First-principles data

* SnV2Br6 in C2/m: r2SCAN+U+rVV10 electron effective mass me* along the b direction 1.0 m_e, electron effective mass along [100] 1.3 m_e, conduction-band effective mass normal to the (001) plane 15 m_e
* TlAuH2Cl8 in P-1: r2SCAN+rVV10 electron effective mass in a direction tilted 4 degrees from the c axis 0.81 m_e, conduction-band effective mass at 22° from [1−10] 9.8 m_e
* GaZrBr7 in Pc: r2SCAN+rVV10 electron effective mass me* along the b direction 2.2 m_e, conduction-band effective mass at 26° from [101] 9.2 m_e, conduction-band effective mass at 17° from [10−1] 26 m_e
* Na2Nb2SeS3 in P3m1: r2SCAN electron effective mass in the ab plane 0.81 m_e, electron effective mass me* along the c direction 0.46 m_e